First-principles data

crystal; space group; case; method; remark; result
face-centered cubic cadmium; -; (111) facet, film thickness 7.6 Å; PBEsol; -; "average nearest-neighbor distance 3.083 Å; z_max − z_min of the slab's atomic positions 5.150 Å; separation of the closest pair of atoms 3.083 Å"
trigonal Si₂CGe; P3m1, no. 156; (11-20) facet, film thickness 8.7 Å; PBEsol; -; "average nearest-neighbor distance 1.997 Å; z_max − z_min of the slab's atomic positions 8.642 Å; separation of the closest pair of atoms 1.795 Å"
tetragonal RuNiAl₂; P4/mmm, no. 123; (110) facet, film thickness 10.5 Å; PBEsol; -; "average nearest-neighbor distance 2.489 Å; z_max − z_min of the slab's atomic positions 8.428 Å; separation of the closest pair of atoms 2.418 Å"
trigonal MnVBi₂; P-3m1, no. 164; (11-20) facet, film thickness 6.3 Å; PBE; -; "average nearest-neighbor distance 2.765 Å; z_max − z_min of the slab's atomic positions 4.319 Å; separation of the closest pair of atoms 2.667 Å"
monoclinic Ru₂GaBi; P2₁, no. 4; (001) facet, film thickness 10.1 Å; PBEsol; -; "average nearest-neighbor distance 2.567 Å; z_max − z_min of the slab's atomic positions 9.106 Å; separation of the closest pair of atoms 2.482 Å"
orthorhombic Na₃AlGeSe; Ima2, no. 46; (010) facet, film thickness 6.9 Å; PBEsol; -; "average nearest-neighbor distance 2.775 Å; z_max − z_min of the slab's atomic positions 5.201 Å; separation of the closest pair of atoms 2.550 Å"
In3PAs2; P3m1; (11-20) surface, 4.3 Å film; PBEsol; -; "average nearest-neighbor distance 2.539 Å; z_max − z_min of the slab's atomic positions 2.784 Å; separation of the closest pair of atoms 2.484 Å"
tetragonal NbTiO₄; I-4m2, no. 119; (100) facet, film thickness 5.9 Å; PBEsol; -; "average nearest-neighbor distance 1.898 Å; z_max − z_min of the slab's atomic positions 4.544 Å; separation of the closest pair of atoms 1.792 Å"
Mn2GaSi; Pmn21; (100) surface, 3.8 Å film; PBE; -; "average nearest-neighbor distance 2.455 Å; z_max − z_min of the slab's atomic positions 2.771 Å; separation of the closest pair of atoms 2.409 Å"
trigonal Al₂NP; P3m1, no. 156; (11-20) facet, film thickness 3.5 Å; r²SCAN; -; "average nearest-neighbor distance 1.902 Å; z_max − z_min of the slab's atomic positions 2.730 Å; separation of the closest pair of atoms 1.772 Å"
Sc2Ni2Sn; P4/mbm; (100) surface, 3.6 Å film; PBE; -; "average nearest-neighbor distance 2.520 Å; z_max − z_min of the slab's atomic positions 2.179 Å; separation of the closest pair of atoms 2.493 Å"
FeB-type YPt; -; (010) facet, film thickness 4.5 Å; PBEsol; -; "average nearest-neighbor distance 2.746 Å; z_max − z_min of the slab's atomic positions 2.096 Å; separation of the closest pair of atoms 2.746 Å"
orthorhombic ordered Hf₀.₅Zr₀.₅O₂; Pmmn, no. 59; (100) facet, film thickness 3.6 Å; PBEsol; -; "average nearest-neighbor distance 1.980 Å; z_max − z_min of the slab's atomic positions 1.907 Å; separation of the closest pair of atoms 1.975 Å"
trigonal PtSTe; P3m1, no. 156; (11-20) facet, film thickness 5.8 Å; PBEsol; -; "average nearest-neighbor distance 2.431 Å; z_max − z_min of the slab's atomic positions 3.753 Å; separation of the closest pair of atoms 2.303 Å"
LaOI; P4/nmm; sheet, 2 layers; r2SCAN+D3(BJ); -; "average nearest-neighbor distance 2.754 Å; vertical distance between the top and bottom atoms 15.35 Å; mean spacing of neighbouring layers 9.186 Å"
hexagonal TaPbS₂; P6₃/mmc, no. 194; (11-20) facet, film thickness 6.6 Å; LDA; -; "average nearest-neighbor distance 2.485 Å; z_max − z_min of the slab's atomic positions 4.960 Å; separation of the closest pair of atoms 2.327 Å"
strontiofluorite (strontium fluoride); -; (111) facet, film thickness 13.5 Å; PBE; -; "average nearest-neighbor distance 2.524 Å; z_max − z_min of the slab's atomic positions 11.80 Å; separation of the closest pair of atoms 2.517 Å"
orthorhombic MnFe₃; Cmmm, no. 65; (010) facet, film thickness 5.9 Å; PBEsol; doubtful; "average nearest-neighbor distance 2.392 Å; z_max − z_min of the slab's atomic positions 3.964 Å; separation of the closest pair of atoms 2.341 Å"
VAsBr; P3m1; sheet, 2 layers; PBE+D3(BJ); -; "average nearest-neighbor distance 2.517 Å; vertical distance between the top and bottom atoms 9.459 Å; mean spacing of neighbouring layers 6.154 Å"
tetragonal tungsten disilicide; I4/mmm, no. 139; (001) facet, film thickness 11.7 Å; PBEsol; -; "average nearest-neighbor distance 2.562 Å; z_max − z_min of the slab's atomic positions 10.29 Å; separation of the closest pair of atoms 2.534 Å"
hexagonal actinium nitride; P6₃mc, no. 186; (10-10) facet, film thickness 14.7 Å; r²SCAN; -; "average nearest-neighbor distance 2.458 Å; z_max − z_min of the slab's atomic positions 12.39 Å; separation of the closest pair of atoms 2.286 Å"
orthorhombic Cu₂MnSn; Ama2, no. 40; (100) facet, film thickness 8.5 Å; PBEsol; not the ground state; "average nearest-neighbor distance 2.606 Å; z_max − z_min of the slab's atomic positions 6.856 Å; separation of the closest pair of atoms 2.547 Å"
ordered Cd₀.₅Hg₀.₅S; -; (11-20)-oriented film, approx. thickness 8 Å, Se instead of the outermost S; PBEsol; -; "average nearest-neighbor distance 2.526 Å; vertical distance between the top and bottom atoms 6.977 Å; substituent–host NN distance in the slab 2.557 Å"
LaCuO2; -; (11-20) film, about 8 Å thick, with Y for the outermost La; PBE; -; "average nearest-neighbor distance 1.926 Å; vertical distance between the top and bottom atoms 5.482 Å; substituent–host NN distance in the slab 2.135 Å"
epsilon-indium monoselenide; -; 2D slab, thickness 1 layer; PBE+D3(BJ); -; "average nearest-neighbor distance 2.663 Å; vertical distance between the top and bottom atoms 5.390 Å; length of lattice vector a 4.027 Å"
2H-tantalum disulfide; -; 2D slab, 5-layer; PBE+D3(BJ); -; "average nearest-neighbor distance 2.468 Å; vertical distance between the top and bottom atoms 27.19 Å; mean spacing of neighbouring layers 6.012 Å"
NbCu; P63/mmc; (10-10) surface, 3.4 Å film; PBEsol; -; "average nearest-neighbor distance 2.396 Å; z_max − z_min of the slab's atomic positions 1.732 Å; separation of the closest pair of atoms 2.331 Å"
α-ZrSi; Pnma; (001) surface, 10.6 Å film; PBEsol; -; "average nearest-neighbor distance 2.561 Å; z_max − z_min of the slab's atomic positions 9.456 Å; separation of the closest pair of atoms 2.409 Å"
Pt2Al9; P21/c; (001) surface, 4.4 Å film; PBEsol; -; "average nearest-neighbor distance 2.464 Å; z_max − z_min of the slab's atomic positions 4.043 Å; separation of the closest pair of atoms 2.410 Å"
rhombohedral NbSSe; R3m, no. 160; 2D slab, 4-layer; PBE+D3(BJ); -; "average nearest-neighbor distance 2.507 Å; vertical distance between the top and bottom atoms 21.56 Å; mean spacing of neighbouring layers 6.103 Å"
orthorhombic AgAu₂; Immm, no. 71; (010) facet, film thickness 4.1 Å; PBEsol; -; "average nearest-neighbor distance 2.815 Å; z_max − z_min of the slab's atomic positions 2.109 Å; separation of the closest pair of atoms 2.803 Å"
monoclinic CoAuC₂Se₂; Pc, no. 7; (010) facet, film thickness 11.3 Å; PBE; -; "average nearest-neighbor distance 1.901 Å; z_max − z_min of the slab's atomic positions 11.51 Å; separation of the closest pair of atoms 1.811 Å"